Calculated properties

formula; space group; theory; dip position in the reflection spectrum [nm]; reflectance at the dip [%]
Sr5Ag4Zn; P4/mmm; r²SCAN; 570; 41
Ga2GeSb; I-42d; r2SCAN+rVV10; 630; 16
Ti2Ni2Ir2GaAl; P-4m2; r²SCAN; 410; 49
Ca5Ni2Sb; I4/mcm; r²SCAN; 460; 37
Sr3Ni3Si7; Amm2; r²SCAN; 490; 42
Y3Mg3Pt2Au; P-62m; r²SCAN; 720; 49
Y2AgAl3; Fmmm; r²SCAN; 500; 39
ScHfRhPt; F-43m; r²SCAN; 500; 21
NbCoZn2; F-43m; r²SCAN; 620; 56
Y2Se; P-3m1; r2SCAN+rVV10; 650; 33
Mg3RhCu2; P-3m1; r²SCAN; 620; 58
SrCaInN; Cmcm; r²SCAN; 630; 36